Simulation summary

K2NiP2 [Cmcm], plane: (0 0 1), donors: 5, acceptors: 5, bias: 0.3, permittivity: 12.7 / Kwant, on bands from r2SCAN with spin-orbit coupling (remark: with a chosen permittivity of 12.7) / reverse tunneling current at VR = 0.3 V: 1.56 log₁₀ of A/cm²
ilmenite sodium bismuthate, donors: 10, acceptors: 10, bias: 0.3 / Kwant, on bands from r2SCAN with spin-orbit coupling (remark: for an indirect gap, without phonons) / reverse tunneling current at VR = 0.3 V: -0.7 log₁₀ of A/cm²